* a-InGaZnO4 obtained at a quenching rate of 3 K ps⁻¹, O atom (neighbours Zn at 1.94 Å (which has 4 O), Zn at 1.96 Å (5 O), In at 2.30 Å (5 O); 2.32 Å from the defect) at interstitial H (charge 0; as H on metal; nearest metals Zn at 1.8 Å, Zn at 1.9 Å, Ga at 2.5 Å, Zn at 2.8 Å and Ga at 3.2 Å): HSE06 on r2SCAN geometries (remark: a learned potential made the glass; the structure isn't a minimum in HSE06; this form is never the stable one in HSE06) s contribution to the local spin moment in the PAW sphere 0.006 electrons, p-orbital spin population in the atom's PAW sphere 0.181 electrons